Calculations on the Co interstitial (Coᵢ) in alpha-tellurium dioxide with r2SCAN meta-GGA (remark: this charge state isn't settled) yield a shortest Co–O separation, defect charge +4 of 1.75 angstrom, a shortest Co–O separation, defect charge +3 of 1.86 angstrom, a shortest Co–O separation, defect charge +2 of 1.96 angstrom, a shortest Co–O separation, defect charge 0 of 1.92 angstrom, a shortest Co–O separation, defect charge -2 of 1.98 angstrom and a shortest Co–O separation, defect charge -3 of 1.90 angstrom.